Calculated properties

With DFT (PBEsol), we obtain for orthorhombic Hf2Au3Ga3 (Amm2, No. 38) (uniaxial [001] strain of -2.4%) a longest distance from Ga to its first shell of neighbours of 3.223 Å and a mean transverse strain of 1.001 %.
With DFT (PBE), we obtain for Ga4B3P7 (Cm) (+1.5% uniaxial strain along [001]) a longest distance from Ga to its first shell of neighbours of 2.425 Å and a mean transverse strain of -0.226 %.
Calculations on orthorhombic In2Ga2SeTe3 (Fmm2, No. 42) with DFT-LDA yield a longest distance from Ga to its first shell of neighbours of 2.638 Å.
With DFT (PBEsol), we obtain for orthorhombic Sc6GaN7 (Immm, No. 71) ((001) biaxial strain, ε = +1%) a longest distance from Ga to its first shell of neighbours of 2.256 Å and a strain normal to the (001) plane of -0.464 %.
With DFT (PBEsol), we obtain for monoclinic GaAlO3 (Cm, No. 8) (uniaxial [001] strain of +2%) a longest distance from Ga to its first shell of neighbours of 2.054 Å and a mean transverse strain of -0.688 %.
With DFT (PBE), we obtain for orthorhombic ordered ScGa0.5Al0.5 (Cmmm, No. 65) ((100) biaxial strain, ε = +0.8%) a longest distance from Ga to its first shell of neighbours of 3.170 Å and a strain normal to the (100) plane of -0.696 %.
Calculations on monoclinic Al2Ga2P3As (Pm, No. 6) (uniaxial [100] strain of +1.6%) with DFT (PBEsol) yield a longest distance from Ga to its first shell of neighbours of 2.468 Å and a mean transverse strain of -0.295 %.
With DFT (PBEsol), we obtain for Ga3P2N (Cmc21) (+1.6% uniaxial strain along [001]) a longest distance from Ga to its first shell of neighbours of 2.021 Å and a mean transverse strain of -0.264 %.
With DFT (PBEsol), we obtain for monoclinic InGa2Al3P6 (Pm, No. 6) ((010) biaxial strain, ε = +1.5%) a longest distance from Ga to its first shell of neighbours of 2.402 Å and a strain normal to the (010) plane of -0.878 %.
Calculations on YSc4GaN6 (Cmmm) (-0.8% biaxial strain in the (010) plane) with r2SCAN meta-GGA yield a longest distance from Ga to its first shell of neighbours of 2.263 Å and a strain normal to the (010) plane of 0.535 %.
Calculations on monoclinic ordered In0.25Ga0.75N (Cm, No. 8) ((100) biaxial strain, ε = +0.5%) with DFT (PBE) yield a longest distance from Ga to its first shell of neighbours of 2.050 Å and a strain normal to the (100) plane of -0.257 %.
With DFT (PBEsol), we obtain for orthorhombic ordered TiGa0.5Al0.5 (Cmmm, No. 65) ((100) biaxial strain, ε = +0.75%) a longest distance from Ga to its first shell of neighbours of 2.820 Å and a strain normal to the (100) plane of -0.529 %.